Simulation summary

Q: What does mBJ give for cubic Ba2PCl [Fd-3m]?
A: The computed TB-mBJ direct–fundamental bandgap difference ΔEg is 0.00 eV.

Task: estimate the r²SCAN+rVV10 result for hexagonal Ba3NiRh [P-6m2].
Answer: highest magnetic moment on any atom 0.09 μ_B, magnetisation μ0M 0.06 T, abs(P(EF)) 23 % and energy advantage of parallel spin alignment over the best alternative arrangement 90 meV per magnetic atom

Q: What does PBE give for a (103) slab of tetragonal Ir2BeB2 [I4/mmm]?
A: The workfunction is 4.52 eV.

Q: What does PBEsol give for ThOs2Si2 [I4/mmm]?
A: The volume is 17.1 Å^3/atom.